Calculated properties

## Rh3Te4 in C2/m
PBE results
electronic DOS in a window of about ±0.4 eV centered on the Fermi energy: 0.561 states/eV per atom

## rock-salt MgO, (110) surface plane, 10.5 Å film
PBE results
electron affinity χ: 2.6 eV
experiment: MgO (Fm-3m): electron affinity = 1 eV

## trigonal ScNbS2Se2 in P3m1, As replacing Se (AsSe) (next to 3 Nb), 1 in 8
PBE+D3(BJ) results
electronic DOS in a window of about ±0.4 eV centered on the Fermi energy: 0.578 states/eV per atom

## Ni in Fm-3m, (111) surface, 6.1 Å film
EAM (force field) results
E_surf: 1.8 J/m²
experiment: Ni (Fm-3m): mean surface energy = 1.86 J/m² (in ultra high vacuum or helium)

## orthorhombic Co3Pd intermetallic in Pmmm, (110) surface plane, 6.2 Å film
PBE results
electronic DOS in a window of about ±0.2 eV centered on the Fermi energy: 1.117 states/eV per atom
spin polarisation of the electronic states near the Fermi level: -82.89 %
largest single-site spin moment (m_max): 1.853 μB

## Sr2Sc2CAs2 in P-6m2, N substituting for C, 1 in 4
PBEsol results
energy of substitution: -2.9 eV

## rock-salt CdS, (110) surface plane, 13.3 Å film
r2SCAN results
remark: doubtful: it includes the strain energy of another functional's geometry
E_surf: 0.8 J/m²

## V2RhCoGe2 in Pmn21, (100) surface, 5.6 Å film
r2SCAN results
WF: 4.6 eV

## B3 AlSb
r²SCAN+D3(BJ) results
bulk modulus: 58 GPa
experiment: bulk modulus = 56 GPa

## tetragonal calcium molybdenum tungsten oxide Ca2MoWO8 in I-4
LDA results
mass per unit volume: 5.549 g cm⁻³
average nearest-neighbour interatomic distance: 1.878 Å
length of lattice vector a: 5.144 Å
c-axis lattice parameter: 11.04 Å
average distance between W and its 4 nearest neighbours: 1.785 Å
average distance between Mo and its 4 nearest neighbours: 1.772 Å

## monoclinic BiSb3Te6 in Pm, nanosheet, 2 layers
HSE06 results
electron affinity χ: 4.2 eV

## monoclinic PtNi2 intermetallic in P21/m, (010) surface plane, 6.7 Å film
PBEsol results
WF: 4.4 eV

## orthorhombic BN in Fmm2, O replacing N (ON), 1 in 12
PBE results
theoretical max. energy gap near E_F: 3.069 eV
theoretical ε(lowest unoccupied) − ε(highest occupied): 0.000 eV
experiment: undoped BN (hexagonal, P63/mmc): band gap = 5.97 eV (single crystal)

## rutile-type RuO2
PBE+D2 results
electronic DOS in a window of about ±0.2 eV centered on the Fermi energy: 0.564 states/eV per atom

## orthorhombic SnGeSe2 in Pmc21, nanosheet, 2 layers
HSE06@PBE results
remark: doubtful
ionization potential (IP): 5.0 eV

## SnPtS4 in P2/m
PET-OMat-S+D3(BJ) (machine-learned potential) results
remark: without LO-TO splitting
highest optical phonon frequency at Γ: 336 cm-1